1. monoclinic C3H10CdNO7P (space group Cc): r²SCAN+rVV10 electron density-of-states effective mass 1.5 m_0, conduction-band effective DOS at 300 K 4.6e+19 cm⁻³, energy separation to the next conduction band 0.00 eV, hole effective mass m_h* 8.8 m_0, m_h* (DOS) 12 m_0, N_v at 300 K 9.9e+20 cm⁻³
2. Zn2Al2S5 (space group P21): DFT-r2SCAN electron density-of-states effective mass 0.29 m_0, conduction-band effective DOS at 300 K 4e+18 cm⁻³, energy separation to the next conduction band 0.39 eV, hole effective mass m_h* 1.8 m_0, m_h* (DOS) 2.5 m_0, N_v at 300 K 1e+20 cm⁻³
3. CdSe (space group P63/m): r²SCAN+rVV10 electron density-of-states effective mass 0.15 m_0, conduction-band effective DOS at 300 K 1.5e+18 cm⁻³, energy separation to the next conduction band 1.66 eV, hole effective mass m_h* 0.62 m_0, m_h* (DOS) 0.93 m_0, N_v at 300 K 2.2e+19 cm⁻³ [measured: CdSe (P63mc): hole mass = 0.6 m_e]
4. tetragonal CsTl2MnBr5 (space group I4/mcm): r²SCAN+U+rVV10 electron density-of-states effective mass 0.93 m_0, conduction-band effective DOS at 300 K 2.3e+19 cm⁻³, ΔE to next CB (same spin) 0.25 eV, hole effective mass m_h* 1.6 m_0, m_h* (DOS) 8.7 m_0, N_v at 300 K 6.4e+20 cm⁻³